DFT results

- LiHNb2O6 (R3): DFT-PBEsol (remark: without LO-TO splitting) highest optical phonon frequency at Γ 1231 cm^-1